* Sc6PtSe2 [P-62m]: DFT-r2SCAN interband ε2 (3 eV) 12, interband ε2 (5 eV) 7.1
* pyrochlore Mn2Sb2O7: r²SCAN+U energy above hull 33 meV/atom, density 5.89 g/cm³, formation energy with spin-orbit coupling -1.795 eV/atom
* YAuGeTe3 [P21/m]: r²SCAN+rVV10 nearest neighbours (Au–Te) 2.71 Å, nearest neighbours (Ge–Te) 2.83 Å, nearest neighbours (Y–Te) 2.98 Å
* C12H13O9Rb [P-1]: r²SCAN+rVV10 mean electron effective mass 9.70 m_e
* Pt2HfO6 [P-31m]: DFT-r2SCAN energy above hull 69 meV/atom, cohesive energy 5.48 eV/atom, density 10.78 g/cm³, formation energy with spin-orbit coupling -1.636 eV/atom
* Sc2CoPtGa4 [Amm2]: DFT-r2SCAN nearest neighbours (Co–Ga) 2.43 Å, nearest neighbours (Ga–Ga) 2.50 Å, nearest neighbours (Pt–Ga) 2.55 Å, nearest neighbours (Sc–Co) 2.66 Å, nearest neighbours (Sc–Pt) 2.75 Å
* Zr2PtCu [Amm2]: DFT-r2SCAN electrons per atom (filled shells, Zr 4d) 3.1, band centre from the Fermi level (filled shells, Zr 4d) -2.36 eV, electrons per atom (filled shells, Pt 5d) 8.8, band centre from the Fermi level (filled shells, Pt 5d) -4.34 eV, electrons per atom (filled shells, Cu 3d) 9.6, band centre from the Fermi level (filled shells, Cu 3d) -3.57 eV
* ZrTiCSe [P-6m2]: DFT-r2SCAN mean Bader basin volume (Zr) 12.8 Å³, mean Bader basin volume (Ti) 9.3 Å³, mean Bader basin volume (C) 14.8 Å³, mean Bader basin volume (Se) 22.9 Å³
* NaZrS2 [R-3m]: DFT-r2SCAN wavelength (dip in reflectance) 640 nm, reflectance (dip in reflectance) 7 %
* Mg6Ge2Si [Immm]: DFT-r2SCAN shear modulus 50.1 GPa, Young's modulus 116 GPa, Poisson ratio 0.16, density 2.75 g/cm³, hydrostatic bulk modulus 56.6 GPa, universal anisotropy index 0.00
* CaEuCl4 [Cmmm]: r²SCAN+rVV10 shifted to the HSE06 gap refractive index at long wavelengths 1.65, electronic permittivity 2.71, refractive index at 589 nm 1.67, birefringence at long wavelengths 0.043, birefringence at 589 nm 0.052, Abbe number 31
* MgIrBi [F-43m]: DFT-r2SCAN states at Fermi level with spin-orbit coupling 0.77 per eV per atom
* Zr10Ga6N [P-31m]: DFT-r2SCAN absorption of a small sphere in water (400 to 700 nm) 15 μm²/μm³, absorption of a small sphere in water (700 to 1350 nm) 6.0 μm²/μm³
* TlCrMo2O8 [P-3m1]: r²SCAN+U distance to the next valence band of its spin 0.04 eV
* Mg2PdAu8 [C2/m]: DFT-r2SCAN states at the Fermi level 0.26 per eV per atom
* Cs5NpO5 [C2/m], 237Np Mössbauer parameters: DFT-r2SCAN isomer shift against NpAl2 (Np) -58 mm/s